{"formula": "MgHgCd2Te4", "sg": "I-42m", "case": "(110) surface", "xc": "r2SCAN+rVV10", "surface energy [J/m2]": 0.36}
{"formula": "Mn2Na3Cl8", "sg": "C2/m", "xc": "r2SCAN+U+rVV10", "density [g/cm³]": 2.56, "energy above competing phases [meV/atom]": 56, "states at Fermi level [per eV per atom]": 0.53}
{"formula": "BaBi2O4", "sg": "C2/m", "case": "(100) surface", "xc": "r2SCAN+rVV10", "ionization energy [eV]": 4.91}
{"formula": "Hf3Sc(21-32) slab", "sg": "P6_3/mmc", "xc": "DFT-r2SCAN", "surface energy [J/m2]": 2.04}